Calculated properties

Task: estimate the MACE-MPA-0 (machine-learned potential) result for In<sub>2</sub>AlN<sub>2</sub>Sb in No. 156 (remark: doubtful: the cell is unstable against strain in DFT).
Answer: bulk modulus B<sub>0</sub> 48 GPa

Task: estimate the PBEsol on HSE06 bands with spin–orbit coupling result for ordered Ba<sub>0.5</sub>Sr<sub>0.5</sub>As in No. 187.
Answer: mean mobility of electrons over crystal directions at 300 K 165.0 cm²/Vs, electron mobility in the ab plane at 300 K 82.67 cm²/Vs, μ<sub>n</sub> (∥ c, T = 300 K) 329.8 cm²/Vs, directionally averaged hole mobility at 300 K 34.54 cm²/Vs, μ<sub>h</sub> (⊥ c, 300 K) 30.37 cm²/Vs and hole mobility parallel to c at T = 300 K 42.90 cm²/Vs

Q: What does HSE06 give for ordered Si<sub>0.5</sub>Ge<sub>0.5</sub> in No. 4 (remark: doubtful: it includes the strain energy of another functional's geometry)?
A: The mixing enthalpy (reference states: Ge and Si, both in space group P43212) is 28.79 meV/atom.

Q: What does HSE06 give for AuZn in Pmma?
A: The computed E<sub>g</sub> is 0.00 eV.
As measured, AuZn (CsCl type, Pm-3m) has a band gap of 0 eV (a metal, no gap).

Task: estimate the PBEsol result for LiLaS<sub>2</sub> in No. 141.
Answer: C13 25.76 GPa, C33 44.09 GPa, C44 20.12 GPa, Poisson's ratio from the Hill-averaged bulk and shear moduli 0.289, longitudinal sound speed in the polycrystalline material 4.526 km/s and v<sub>t</sub> (polycrystal) 2.466 km/s

Q: What does PET-MAD-S 1.6 (machine-learned potential) give for CdZn<sub>3</sub>Se<sub>2</sub>STe in No. 8?
A: The atomic volume is 24.7 Å3/atom.

Task: estimate the TM result for CaPt<sub>3</sub>Cu<sub>2</sub> in No. 191.
Answer: computed E<sub>g</sub> 0.00 eV

Q: What does MACE-MPA-0+D3(BJ) (machine-learned potential) give for Si<sub>2</sub>Sb<sub>2</sub>TeSe<sub>5</sub> in No. 1?
A: The ω<sub>max</sub>(Γ) of the simulation cell is 484.5 cm⁻¹ and the excess enthalpy over a mechanical mixture of R-3 SiSbTe<sub>3</sub> and R-3 SiSbSe<sub>3</sub> is 1.642 meV/atom.

Task: estimate the SG4 result for LaPdTe in No. 187.
Answer: formation enthalpy -1.21 eV per atom

Q: What does HSE06 give for W8Al3B in P422?
A: The bulk modulus B<sub>0</sub> is 273 GPa.

Task: estimate the PBEsol on HSE06 bands with spin–orbit coupling result for InAl<sub>2</sub>P<sub>3</sub> in No. 119 ((001)-plane biaxial strain: +1%).
Answer: mean mobility of electrons over crystal directions at 300 K 323.6 cm²/Vs, mean electron mobility in the plane of strain at 300 K 394.1 cm²/Vs, electron drift mobility at 300 K, perpendicular to the strain plane 182.7 cm²/Vs, directionally averaged hole mobility at 300 K 137.3 cm²/Vs, average hole drift mobility in the plane of strain at 300 K 142.5 cm²/Vs and component of the hole mobility tensor normal to the strained plane at 300 K 126.7 cm²/Vs

Q: What does LDA give for Ti2W2CN in Imm2?
A: The electronic density of states near the Fermi level (within about 0.2 eV) is 0.641 states/eV per atom.

Q: What does PBEsol on HSE06 bands with spin–orbit coupling give for Si<sub>3</sub>Ge<sub>2</sub>Sn in No. 119 (uniaxially strained by +1.2% along [001])?
A: The directionally averaged hole mobility at 300 K is 4499 cm²/Vs, the hole mobility parallel to the applied stress at 300 K is 4316 cm²/Vs and the average hole mobility perpendicular to the stress at 300 K is 4591 cm²/Vs.

Task: estimate the r²SCANh result for MgBeHg<sub>2</sub>S<sub>4</sub> in No. 121.
Answer: computed E<sub>g</sub> 2.10 eV

Q: What does PBEsol give for Rb2AgIrCl6 in I4/m, No. 87 (remark: without LO-TO splitting)?
A: The highest Γ-point phonon frequency is 329 cm⁻¹.

Q: What does PBEsol give for LiHfIrGe in No. 216 (shear strain of +3% between the [001] and [110] directions)?
A: The E<sub>strained</sub> − E<sub>unstrained</sub> is 4.554 meV/atom and the shear stress component is 3.280 GPa.

Task: estimate the r2SCAN result for Ga<sub>2</sub>Al<sub>3</sub>P<sub>2</sub>N<sub>3</sub> in No. 160.
Answer: formation enthalpy -0.64 eV per atom

Q: What does r²SCAN+D3(BJ) give for YPSe4 in P-1 (at 0.5 GPa)?
A: The atomic volume is 26.3 Å3/atom.

Task: estimate the MACE-MPA-0+D3(BJ) (machine-learned potential) result for K<sub>2</sub>Li<sub>2</sub>SnTe<sub>4</sub> in No. 42.
Answer: formation enthalpy -0.80 eV per atom

Task: estimate the HSE06 result for monoclinic Zn<sub>3</sub>PbTeSSe<sub>2</sub> in Cm.
Answer: formation enthalpy -0.64 eV per atom

Task: estimate the r2SCAN result for ZrHfNb<sub>2</sub>N<sub>4</sub> in No. 156.
Answer: atomic volume 11.2 Å3/atom

Q: What does PET-OMAD-S (machine-learned potential) give for CsGaAsH in No. 156?
A: The formation enthalpy is -0.38 eV per atom.

Q: What does r2SCAN give for LiYS2 in I41/amd (-0.8% biaxial strain in the (001) plane)?
A: The unit cell dimension a is 5.387 angstrom, the c is 11.26 angstrom, the ρ is 3.252 g/cm3, the ⟨d<sub>NN</sub>⟩ is 2.695 angstrom, the shortest Li nearest-neighbour distance is 2.695 angstrom and the maximum first-shell bond length around lithium is 2.897 angstrom.

Q: What does PET-OMat-S (machine-learned potential) give for InAl4P5 in R3m (remark: without LO-TO splitting)?
A: The highest Γ-point phonon frequency is 462 cm⁻¹.